Formula, Symmetry, Functional, Calculated band gap [eV]
Li4RbCsAs2, "Pmm2, no. 25", r2SCAN+rVV10, 1.04